With r²SCAN with HSE06 band edges, we obtain for interstitial Fe in wurtzite BeO [P63mc] (in the growth that favours it most, with chemical potentials relative to the elements of 0 eV for Fe) (remark: a lower state may be missing; an unsure finite-size correction; the guest may have taken a host atom's site; not checked against measurements) a ΔE<sub>f</sub>(q = +3) with the Fermi energy at the VBM of -1.90 eV.

With r2SCAN, we obtain for interstitial S (S<sub>i</sub>) diffusion in tetragonal MoSi<sub>2</sub> (molybdenum disilicide) [I4/mmm] (at the highest saddle for diffusion in three dimensions, S next to 4 Si and 4 Mo) a shortest S-Si interatomic distance of 2.16 Å, a shortest S-Mo interatomic distance of 2.58 Å, a distance from S to the nearest ideal Si lattice site of 1.61 Å and a sulfur hopping distance of 1.05 Å.

With r2SCAN, we obtain for interstitial Be (Be<sub>i</sub>) diffusion in cubic Ni<sub>3</sub>Si (trinickel silicide) [Pm-3m] a QTAIM (Bader) net atomic charge of Be at the saddle point of 1.56 e, a transition-state beryllium magnetic moment of 0 Bohr magnetons, a relaxation volume at the saddle point of 16.6 Å^3, a nearest beryllium-nickel distance at the transition state of 2.12 Å and a nearest beryllium-silicon distance at the transition state of 2.49 Å.

With r²SCAN-D4//ωB97X-D3(BJ), we obtain for the gas-phase dissociation PdCl2(tmeda) → PdCl2 + tmeda (tmeda: tetramethylethylenediamine) (remark: not checked against measurements) a bond dissociation energy at 0 K of 3.14 eV.

Calculations on the recoil ejection of CuI from the surface of initially clean Cu(111) with 4.6 I atoms added per nm² (kick along the outward normal to the group CuI as a whole with ligands that it shared with its neighbours, which has 9 Cu-Cu and 2 I-Cu bonds to the surface and whose Cu lies 2.22 Å below the highest atom, 0.66 nm² cell at 0 K) with RPBE on r²SCAN geometries (remark: the same calculation in r2SCAN missed its lab check on differences between elements' cohesive energies) yield a ΔE for removal of neutral CuI to infinity (all atoms frozen) of 3.01 eV.

Calculations on the reaction Ni(tmeda)Cl2* → Ni(tmeda)Cl* + Cl* on Al/Ni-terminated NiAl(110) precovered with 6.1 Cl per nm² (1.64 nm² cell, tmeda: tetramethylethylenediamine) with RPBE//rev-vdW-DF2 (remark: the barrier may be too high, as the path starts above the reactants' lowest state; the layer rearranges into a higher form than its reference, and a lower one may exist; the search may have missed a lower arrangement of the layer; any barrier to entering the layer is left out; no saddle was found on the path; may be bound too weakly, as this method favours another spin) yield a barrier along the proposed path, relative to the gas-phase reactant of 1.35 eV.

With PBEsol on HSE06 geometries, we obtain for interstitial W in wurtzite GaN [P63mc] (charge +2, spin 1, about Cs symmetry, nucleus: Ga with 4 N at 1.89 to 2.05 Å and 1 Ga at 2.62 Å, 3.25 Å from the atom with the most spin, mean of 2 alike) (remark: the isotropic part lacks core polarization) a gallium-69 contact hyperfine constant of 40.2 MHz and a dipolar hyperfine coupling T(⁶⁹Ga) (A∥ = A<sub>iso</sub> + 2T) of 1.69 MHz.

With rev-vdW-DF2, we obtain for the elementary step NH<sub>3</sub>* ⟶ NH<sub>2</sub>* + H* on a Rh(111) surface precovered with hexafluoroacetylacetonate at 1.3 nm⁻² (1.57 nm² cell, hfac: hexafluoroacetylacetonate) (remark: this method missed its lab check on clean surfaces' barriers) an E<sub>a</sub> from the adsorbed reactant of 1.74 eV and an activation energy of the reverse reaction from the separately adsorbed products of 1.29 eV.

Calculations on the reaction I(g) → I(surface) on I/4H-SiC(11-20) at 7.5 I per nm², starting from the bare surface (1.07 nm² cell) with rev-vdW-DF2//r²SCAN+rVV10 (remark: r2SCAN+rVV10 missed its lab check on metals) yield a coverage-averaged reaction energy, 0 → this coverage of -2.24 eV.

Calculations on the (V<sub>O</sub> + Sc<sub>Hf</sub>) complex in monoclinic hafnium oxide (charge +1, on the O site with 3 Hf at 2.04 to 2.14 Å) with r2SCAN yield a Bader charge of one O atom 3.0 Å from the defect center of -1.34 e, an O Bader charge averaged over 2 atoms located 3.1 Å from the center of the defect of -1.33 e, a q<sub>Bader</sub>(O) for one atom 3.2 Å from the defect center (lower of 2 distinct values at this distance) of -1.38 e, a q<sub>Bader</sub>(O) for one atom 3.2 Å from the defect center (higher of 2 distinct values at this distance) of -1.31 e, a Bader charge of one Hf atom 3.3 Å from the defect center of 2.61 e and a Bader charge of one O atom 3.3 Å from the defect center of -1.36 e.

With HSE06, we obtain for the (S<sub>O</sub> + Cu<sub>Zn</sub>) complex in zincite (zinc oxide) (in its lowest form at each charge) (remark: not checked against measurements) a relaxation volume (charge state +2, electron reservoir at the VBM) of 22.7 Å^3, a defect relaxation volume in charge state +2 at E<sub>F</sub> = E<sub>CBM</sub> of 27.9 Å^3, a change in formation energy per unit tensile biaxial strain in the (001) plane for charge state +2 with the Fermi level at the valence band maximum of -181 meV/%, a dE_f/dε for uniaxial stress ∥ [100] (ε > 0 in tension, q = +2, E<sub>F</sub> = E<sub>VBM</sub>, min. over orientations) of -89 meV/% and a formation energy change per unit tensile strain under [100] uniaxial stress, highest value over orientations, q = +2, E<sub>F</sub> at the valence band maximum of 9 meV/%.

With r2SCAN, we obtain for a Ga atom (bonded to 4 O; to 5 O without the defect; 2.92 Å from the defect) at interstitial H (charge +1; as a hydroxyl; nearest metals In at 2.5 Å, In at 2.6 Å, In at 2.8 Å, Ga at 2.9 Å and In at 3.0 Å) in amorphous In-Ga-O with In:Ga = 2:1 (remark: not checked against measurements; a learned potential made the glass; includes a lasting rearrangement of the glass; without the cell's charged background, about 0.2 eV higher per unit of positive charge; with the core hole its sign may differ) an initial-state gallium 1s core-electron binding energy minus its mean value in the film without defects of 0.12 eV and a change in the atom's initial-state Ga 1s binding energy on introducing the defect of 0.03 eV.

With DD-RSH-CAM, we obtain for Zn<sub>Bi</sub> in rhombohedral bismuth selenide [R-3m] (remark: this method missed its lab check) a most positive thermodynamically stable charge state of 0.00 e and a lower end of the stable charge-state range of -1 e.

Calculations on HCOOH* decomposition to COOH* + H* over Ru(10-15) in the presence of coadsorbed ethylcyclopentadienyl (EtCp) at 1.8 nm⁻² (1.69 nm² cell) with rev-vdW-DF2 (remark: the saddle is mainly another motion than the bond's breaking) yield a r(C···H) of the scissile bond in the transition structure of 1.17 Å, an abs(ν<sub>imag</sub>) at the TS, rigid slab of 114 cm⁻¹, a net Bader charge of the adsorbate at the transition state of -0.52 e and an E<sub>ZPE</sub>(TS) − E<sub>ZPE</sub>(IS) of -0.05 eV.

With r2SCAN, we obtain for an O atom (bonded to 2 In and 2 Zn; 3.11 Å from the defect) at an O vacancy holding two H (charge +2; as one H on metal and a hydroxyl; the missing O was bonded to 1 In and 3 Zn; nearest metals In at 1.9 Å, Zn at 2.2 Å, Zn at 2.2 Å, Zn at 2.3 Å and In at 3.3 Å) in amorphous In-Zn-O with In:Zn = 1:3 (remark: not checked against measurements; a learned potential made the glass; without the cell's charged background, about 0.2 eV higher per unit of positive charge; with the core hole its sign may differ) an initial-state oxygen 1s core-electron binding energy minus its mean value in the film without defects of 0.53 eV and a change in the atom's initial-state O 1s binding energy on introducing the defect of 0.01 eV.

With r²SCAN+rVV10 with PBEsol's Born charges and ε∞, we obtain for rock-salt MgO with 2 Y for Mg and 1 Mg vacancy in 16 formula units (lowest arrangement found, stress-free, space group C2, pseudocubic axes a ≤ b ≤ c, single domain at 0 K and fixed strain) (remark: this method missed its lab check; r2SCAN+rVV10 misses the rise in permittivity seen in real (Be,Mg)O films) a mean static relative permittivity of 13.1, a total (electronic + ionic) dielectric constant along a of 11.6, an ε<sub>b</sub>(0) of 13.9 and a static relative permittivity along the c axis of 13.9.